Calculated properties

DFT-r2SCAN run on C-site B complexed with H in the vicinity of the interface between SiO₂ and basal-plane 4H-SiC, interface 1 (SiO₂ on the silicon face, (0001), of 4H-SiC), 6.4 Å into the 4H-SiC (remark: one site in one model; shallow levels aren't counted; the passivant doesn't stay bonded at the defect) finished: stable charge with the Fermi level at the VBM of 4H-SiC = 0.00 e, stable charge with the Fermi level at the CBM of 4H-SiC = -2 e
DFT-HSE06 run on interstitial C near the interface of Al2O3 on 4H-SiC(0001), 2.8 Å into the amorphous Al2O3 from interface 1, the Si face, (0001), of 4H-SiC against Al2O3, bonded to 1 Al + 2 O at charge +2, bonded to 2 Al + 1 H + 1 O at charge -2 (remark: one site in one model; shallow levels aren't counted; its rebonding leaves an atom further out short of a bond; the defect moves or rebonds away from this site; its depth differs with its charge) finished: stable charge with the Fermi level at the VBM of 4H-SiC = 2 e, stable charge with the Fermi level at the CBM of 4H-SiC = -2 e